Mg6In2N (space group Fm-3m) by DFT (r2SCAN) -> interband ε2 (3 eV) 12, interband ε2 (5 eV) 2.8
MoCr (space group Pm-3m) by DFT (r2SCAN) -> interband ε2 (3 eV) 32, interband ε2 (5 eV) 14
PtZnAl4 (space group I41/amd) by DFT (r2SCAN) -> interband ε2 (0.5 eV) 60, interband ε2 (0.75 eV) 24, interband ε2 (1 eV) 11, interband ε2 (1.25 eV) 6.4, interband ε2 (1.5 eV) 4.7, interband ε2 (2 eV) 6.1
Sr2Pd4AgGe3 (space group P-4m2) by DFT (r2SCAN) -> interband ε2 (3 eV) 7.2, interband ε2 (5 eV) 5.3
MgPdPtCu (space group F-43m) by DFT (r2SCAN) -> interband ε2 (3 eV) 11, interband ε2 (5 eV) 5.9
La3Pt2Si2N3 (space group I4/mmm) by DFT (r2SCAN) -> interband ε2 (0.5 eV) 7.7, interband ε2 (0.75 eV) 7.8, interband ε2 (1 eV) 11, interband ε2 (1.25 eV) 10, interband ε2 (1.5 eV) 7.7, interband ε2 (2 eV) 6.0
Y2Pd5Cu5 (space group Pmmm) by DFT (r2SCAN) -> interband ε2 (3 eV) 11, interband ε2 (5 eV) 6.2
Mg2PdGa6 (space group C2/m) by DFT (r2SCAN) -> interband ε2 (3 eV) 14, interband ε2 (5 eV) 4.5
YNiP2 (space group I-4m2) by DFT (r2SCAN) -> interband ε2 (3 eV) 11, interband ε2 (5 eV) 8.5
CaMg4Pd5 (space group P4/mmm) by DFT (r2SCAN) -> interband ε2 (3 eV) 6.1, interband ε2 (5 eV) 4.0
Ni5SnSb (space group P4/mmm) by DFT (r2SCAN) -> interband ε2 (3 eV) 8.1, interband ε2 (5 eV) 7.8
ScZr2Ti3N6 (space group C2/m) by DFT (r2SCAN) -> interband ε2 (3 eV) 2.2, interband ε2 (5 eV) 6.7